ordered K0.5Na0.5GeAs, (11-20) film, about 8 Å thick, with lithium in place of the outermost sodium | HSE12s (remark: doubtful: the cells may differ in a second way, such as a distortion that only some of them made, so their differences needn't come from the stated change) | electron affinity χ 2.1 eV
tetragonal actinium oxybromide (AcOBr) (P4/nmm, No. 129), (100) surface plane, t_film = 6.4 Å | DFT-r2SCAN | electron affinity χ 1.4 eV
orthorhombic PdCs2S2(010) (Immm, No. 71), t_film = 14.7 Å | HSE12s | electron affinity χ 2.5 eV
monoclinic ordered In0.25Al0.75P(010) (Cm, No. 8), t_film = 9.8 Å | DFT-r2SCAN | electron affinity χ 3.8 eV